Simulation summary

When a C atom (in C4H10Al; bonded to 3 H and C; 2.5 Å above the adsorbate-free surface's top heavy atom) of reacted AlEt3 (split into C4H10Al (on Ga and O) and C2H5 (on Ga)) on clean β-Ga2O3(010) slab (areal coverage of 0.73 per square nanometer) is calculated with r²SCAN+rVV10 (remark: the surface is metastable, as it has a lower form; other products may be lower), the shortest C-H bond distance is 1.09 Å, the length of the longest carbon–hydrogen bond is 1.10 Å and the length of the C–C bond is 1.54 Å.

When an ordered monolayer of the amine C6H7N (R-NH2 → RNH2*, R = phenyl) on uncoated NiAl(110) substrate (coverage 3.46 molecules nm⁻², 2 per surface cell) is calculated with BEEF-vdW on rev-vdW-DF2 geometries (remark: not checked against measurements), the ΔE_rxn per molecule (vs uncoated surface + gas, negative if favourable) is -0.68 eV and the bare-surface work function Φ0 is 4.91 eV.

When the band of the Hf-P stretch of P bonded to Hf and three In (mixed with the symmetric Hf-Cl stretch of Cl bonded to Hf and In; motion of the slab's own bonds; one mode per cell) at the reacting site after the step HfCl4 → HfCl3* + Cl* on bare InP(110) (1.5 nm² cell) is calculated with r²SCAN+rVV10 (remark: the product may have lower forms), the mean length of the bonds involved in the stretch is 2.480 Å.

When interstitial H in amorphous In-Ga-Zn oxide (In:Ga:Zn = 1:4:1) is calculated with HSE06 (relaxed in HSE06) (remark: a learned potential made the glass; not checked against measurements; in r2SCAN it would probably ionise first at some sites; a larger cell would probably lower r2SCAN's barrier at some sites), the standard deviation across sites of the minimum activation energy for a single hop of H from a metal to a hydroxyl, in the -1 charge state is 0.38 eV.

When a bilayer of SnSSe (S-Sn-Se from the bottom) on SnSe2 in AbC CaB stacking (stacking listed bottom to top, anions in uppercase, layers strained to a common in-plane lattice constant) is calculated with optB86b-vdW (remark: not checked against measurements), the potential step (top vacuum minus bottom vacuum) is 327.6 mV.

When thermal ALD of NiSi on Ni/Si-terminated NiSi(010) (axes b < a < c) from Ni(EtCp)2, then SiH3CH3 (doses: 10 Pa for 2 s then 100 Pa for 10 s, with 5 s purges) is calculated with a mean-field microkinetic model on optB88-vdW//rev-vdW-DF2 (worse than guessing on published processes) (remark: this model missed its lab check; growth from the precursor alone may be false; the model has no sink for the precursor's carbon, so any that stays limits growth; no growth of NiSi, with solid C favoured; that may be false, as this functional puts deposition too far uphill), the net Ni GPC at 100 °C is 0.00 atoms/nm², the net Si GPC at 100 °C is 0.00 atoms/nm², the net Ni GPC at 200 °C is 0.00 atoms/nm² and the net Si GPC at 200 °C is 0.00 atoms/nm².

We ran optB88-vdW//rev-vdW-DF2 on the reaction MoO2(acac)2* → MoO2(acac)* + acac* on Mo(110) precovered with 11.4 Si per nm² (1.75 nm² cell, acac: acetylacetonate) (remark: the same calculation in rev-vdW-DF2 missed its lab check on clean surfaces' barriers; the barrier may be too high, as the path starts above the reactants' lowest state; DFT didn't follow the whole path) and found that its reaction barrier measured from the adsorbed reactant is 1.05 eV and its Ea,app (from the gas-phase reactant) is -2.30 eV.

When the band of the symmetric stretch of H bonded to Ru and Si (mixed with the antisymmetric stretch of H bonded to Ru and Si; one mode per cell) at the reacting site after the step Si-H* + Ru(EtCp)(dmpd) → Si-Ru(EtCp)* + Hdmpd (dmpd = 2,4-dimethylpentadienyl) on Si(100)-(2×1), with one H on each dimer atom (1.2 nm² cell) is calculated with DFT-PBEsol (remark: the product may have lower forms), the harmonic wavenumber is 1657 cm⁻¹.